Computed values

With AM05, we obtain for Ca2Zr2PbGeO10 [P1] (remark: doubtful: it includes the strain energy of another functional's geometry) a formation energy referenced to the P-1 phases of CaZrGeO5 and CaZrPbO5 of 17.46 meV atom⁻¹.